Simulation summary

Q: What does rigid-ion Morse (force field) give for ordered Ba₀.₅Sr₀.₅TiO₃ (Amm2) (biaxially strained by +2.4% in the (001) plane) (remark: doubtful)?
A: The volume is 12.9 Å³ per atom.